Within PBEsol, LiCuO in Cmme is found to have a mass density of 3.924 g/cm3, a mean distance to the closest neighbouring atom of 1.818 angstrom, an a of 5.495 angstrom, a lattice parameter b of 5.988 angstrom, a cell length c of 4.449 angstrom and a mean Li-site bond distance (CN = 2) of 1.816 angstrom.
AgCuI2 in P3m1 was studied in LDA, where its Hill shear modulus equals 7.87 GPa, its Young's modulus (Voigt–Reuss–Hill average) equals 22.34 GPa, its elastic constant C11 equals 55.46 GPa, its elastic constant C12 equals 38.84 GPa and its elastic constant C13 equals 39.16 GPa.
Within PBEsol, Ca2H3NO6 in P-62m (remark: doubtful: two programs disagree under PBEsol) is found to have a lowest zone-centre optic mode frequency (negative when imaginary) of 12.40 cm-1.
ordered Mg0.2Zn0.8S in R3m, No. 160 (+3% biaxial strain in the (0001) plane) was studied in PBE, where its a equals 3.999 angstrom, its cell length c equals 46.79 angstrom, its mass density equals 3.429 g/cm3, its mean distance to the closest neighbouring atom equals 2.377 angstrom, its shortest bond length from S to its first coordination sphere equals 2.359 angstrom and its maximum first-shell S–neighbour separation r_max equals 2.475 angstrom.
Within LDA, ordered CoNiSi0.5Ge1.5 in Pm, No. 6 (+1.6% biaxial strain in the (001) plane, other dimensions held) is found to have a DOS within ~0.2 eV of EF of 0.380 states/eV per atom, a strain energy of 8.305 meV per atom and a direction-averaged in-plane stress σip (positive for tension) of 6.384 GPa.
Within PBEsol, V2O2Se in I4/mmm is found to have a mean distance to the closest neighbouring atom of 2.166 angstrom, an a of 3.400 angstrom, a cell length c of 10.56 angstrom and a mean V-site bond distance (CN = 4) of 1.982 angstrom.
GeO6Si2 in C2, No. 5 was studied in vdW-DF2, where its calculated Eg^dir equals 4.092 eV.
An isolated sheet of SeSn (+2.25% biaxial strain in its plane) was studied in GLLB-SC, where its calculated band gap Eg equals 2.0 eV.
CoMnNi3Pd3 in P4mm, No. 99 (-2% uniaxial strain along [001]) was studied in PBE, where its a equals 3.785 angstrom, its cell length c equals 7.235 angstrom, its mass density equals 9.758 g/cm3, its mean distance to the closest neighbouring atom equals 2.561 angstrom, its shortest bond length from Ni to its first coordination sphere equals 2.515 angstrom and its maximum first-shell Ni–neighbour separation r_max equals 2.677 angstrom.
ordered In0.5Ga0.5P0.5Sb0.5 in Pmm2, No. 25 was studied in PBE, where its lowest zone-centre optic mode frequency (negative when imaginary) equals 54.93 cm-1.
Within HSE06, an isolated sheet of Bi2GeTe4 is found to have a calculated band gap Eg of 1.4 eV.
ordered SnS0.5Se0.5 in C2/m, No. 12 was studied in PBEsol, where its atomic volume equals 25 Å3/atom.
Within PW91+SOC, AgCo in P6_3/mmc, No. 194 (no spin) (remark: doubtful) is found to have a DOS within ~0.4 eV of EF of 2.009 states/eV per atom.
Within RPBE, TiMoSi2 in Pmm2 is found to have a DOS within ~0.2 eV of EF of 0.460 states/eV per atom and an average Fermi velocity of 5.127 10⁵ m/s.
BaLaCoO4 in Aea2 was studied in PBE+U, where its formation energy from the elements equals -2.7 eV per atom.
Within LDA, an isolated sheet of S3SeSnTa (-1% biaxial strain in its plane) is found to have a calculated band gap Eg of 0.0 eV.
An isolated sheet of S6Sn2Ti (+1.5% biaxial strain in its plane) was studied in PBEsol, where its E_vac − E_CBM equals 5.9 eV.
AlGaN2 in P3m1 was studied in r2SCAN, where its hole effective mass (harmonic mean over directions) equals 0.690 m0.
ordered Ba0.5Sr0.5TiO3 in R3m, No. 160 (-2% biaxial strain in the (0001) plane) was studied in PBEsol, where its strain energy equals 11.80 meV per atom and its direction-averaged in-plane stress σip (positive for tension) equals -7.732 GPa.
Within r2SCAN, Fe5Pd in P-6m2, No. 187 is found to have a calculated band gap Eg of 0.0 eV.
Al2CaHfO6 in Imm2, No. 44 (at 12 GPa) was studied in PET-OMat-S (machine-learned potential), where its atomic volume equals 10 Å3/atom.
D022 TaAl3 in I4/mmm (+2% uniaxial strain along [001]) was studied in vdW-DF-C09, where its lowest zone-centre optic mode frequency (negative when imaginary) equals 150.8 cm-1.
Within PBEsol, an isolated sheet of C (remark: without LO-TO splitting) is found to have a highest Γ-point phonon frequency of 1588 cm-1.
Within PBE, B2CrTb in Imma, No. 74 is found to have a formation energy from the elements of -0.2 eV per atom.
Within SevenNet-l3i5 (machine-learned potential), AlZr2 in I4/mcm, No. 140 (+1% biaxial strain in the (001) plane) is found to have a strain energy of 1.544 meV per atom and a direction-averaged in-plane stress σip (positive for tension) of 1.171 GPa.
ordered PbZr0.5Ti0.5O3 in P4mm, No. 99 was studied in PBE, where its formation energy from the elements equals -2.4 eV per atom.
Within PBEsol, AlRhCo2 in P2/m (on the lattice of IrRhCo2) is found to have a DOS within ~0.2 eV of EF of 1.303 states/eV per atom, a spin polarization near the Fermi level of -60.10 % and a maximum spin magnetic moment on a single atom of 1.570 Bohr magnetons.
ordered In0.5Ga0.5Se0.5Te0.5 in Fmmm, No. 69 (+2.4% uniaxial strain along [100]) was studied in PBE, where its maximum first-shell Ga–neighbour separation r_max equals 2.690 angstrom and its average transverse strain equals -0.647 %.
Within SevenNet-0 (machine-learned potential), BaSrHf2O6 in P4/mmm (-2% uniaxial strain along [010]) is found to have a strain energy of 4.339 meV per atom and a uniaxial stress σ (positive in tension) of -4.777 GPa.
Within MACE-MPA-0 (machine-learned potential), Al2O6SnSr in P4/mmm, No. 123 is found to have a Hill shear modulus of 50.60 GPa, a Young's modulus (Voigt–Reuss–Hill average) of 137.8 GPa, an elastic constant C11 of 218.3 GPa, an elastic constant C12 of 156.9 GPa, an elastic constant C13 of 112.4 GPa and an elastic constant C33 of 290.1 GPa.
Within SevenNet-l3i5+D3(BJ) (machine-learned potential), K2NiF4-type F4K2Mn (-1% biaxial strain in the (001) plane) is found to have an atomic volume of 17 Å3/atom.
Within PBE, Cu5Ir in R-3m, No. 166 (remark: without LO-TO splitting) is found to have a highest Γ-point phonon frequency of 283 cm-1.